Computed values

Q: What does RPBE on r2SCAN geometries give for dissolved Ni in hexagonal tantalum nitride TaN [P-6m2] (Δμi ≤ 0 and vacancy E_f ≥ 0 as the only bounds on the rich limits, no limits from other compounds) (remark: the same calculation in r2SCAN missed its lab check; may not be converged with the cell's size; this route is in doubt)?
A: The equilibrium activation energy of diffusion by N vacancies, from its most stable site (Ta-rich) is 6.08 eV and the equilibrium activation energy of diffusion by N vacancies, from its most stable site (N-rich) is 11.75 eV.

Q: What does PBEsol on r2SCAN geometries give for dissolved Pd in TiN [Fm-3m] (rich limits set by the pure elements or spontaneous vacancies, ignoring other compounds) (remark: the same calculation in r2SCAN missed its lab check)?
A: The equilibrium activation energy of diffusion by N vacancies, from its most stable site (Ti-rich) is 3.52 eV and the equilibrium activation energy of diffusion by N vacancies, from its most stable site (N-rich) is 9.95 eV.